[DFT (r2SCAN)] U₂Zr₃SnSb₃ (P6₃/mcm, hexagonal): formation enthalpy = -0.64 eV per atom
[DFT-PBEsol] BaPdAl₃ (I4mm, tetragonal): V/N = 21.8 A^3/atom
[DFT (r2SCAN)] TiNbN₂ (R-3m, rhombohedral): formation enthalpy = -1.54 eV per atom
[a learned potential, harmonic, on a structure that the potential relaxed and DFT didn't] KSiB₅ (Pnma, orthorhombic): MLIP-predicted lowest ω_opt(Γ) (< 0 if imaginary) = 117 cm-1, maximum phonon frequency at Γ from a machine-learned interatomic potential (no NAC) = 1137 cm-1, MLIP-predicted frequency of the softest cell-doubling mode (negative for an unstable mode) = 91 cm-1, MLIP minimum phonon frequency ω_min (negative if imaginary, otherwise 0) = 0 cm-1, MLIP maximum phonon frequency = 1137 cm-1, MLIP-predicted mean phonon wavenumber = 536 cm-1